Calculated properties

## La4Cu8Ge2Sb5P [I-42m, No. 121]
r2SCAN+SOC results
remark: doubtful: it includes the strain energy of another functional's geometry
mixing enthalpy with respect to P-4m2 La2Cu4GeSb3 and P-4m2 La2Cu4GeP3: -2.712 meV atom⁻¹